Calculated properties

otherwise H-covered Si(110), reaction GeH4(g) → GeH3* + H* (dissociative adsorption; GeH3 goes to the Si atom and H to the Ge atom) at two bonded surface atoms (bare Si and bare Ge), 1.25 nm² cell; HSE06-D3(BJ)//r2SCAN+rVV10 with a ωB97M-V cluster correction (remark: not checked against measurements); adsorption energy before reaction (negative if bound): -0.40 eV
H-Si(111) surface with each top Si atom singly terminated, etch step (*Si)3Si• + CF3I(g) → (*Si)3SiI + CF3(g) (the dangling bond taking I from CF3I), 1.15 nm² cell; RPBE//r2SCAN+rVV10 (remark: not checked against measurements); reactant adsorption energy (negative if bound): 0.16 eV; E<sub>rxn</sub> (non-interacting products minus non-interacting reactants): -0.42 eV; energy of reaction from infinitely separated reactants to surface-bound products prior to desorption: -0.38 eV; desorption energy of the gas-phase product: -0.04 eV
clean Ge(001)-2×1, reaction SiHCl3(g) → SiCl3* + H* (dissociative adsorption) at the two atoms of one dimer (bare Ge and bare Ge), 2.56 nm² cell; r2SCAN+rVV10 (remark: not checked against measurements); adsorption energy before reaction (negative if bound): -0.48 eV; reaction energy from separated reactants to product: -1.76 eV
H-covered, 2×2-reconstructed InP(001) surface, reaction In(CH3)3(g) + H* → In(CH3)2* + CH4(g) (exchange with a surface group; the molecule's C atom bonds to the surface group's H atom, and the rest of the molecule stays on the surface) at a surface P atom, one H on each dimer, 1.39 nm² cell; RPBE//r2SCAN+rVV10 (remark: not checked against measurements); adsorption energy before reaction (negative if bound): 0.01 eV; reaction energy with both reactants and products at infinite separation: -1.08 eV; E<sub>rxn</sub> with the gaseous product still adsorbed, relative to the separated reactants: -0.57 eV